DFT results

At the HSE03 level, a thin film exposing the (010) face of SrAg2In5 (about 12 Å thick (on the ordered crystal's own axes), with Pb for the outermost In) shows a work function of 3.7 eV.
At the WC level, the (100) surface of RhPt2Zn [I4/mmm] (7.7 Å film) shows a work function of 5.1 eV.
According to rVV10, a sheet of V3S2 [I4/mmm] (3 layers) has a work function of 4.5 eV.
According to HSE06 hybrid DFT, Cr2Co (101) [I4/mmm, #139] (9.4 Å film) has a work function of 4.7 eV.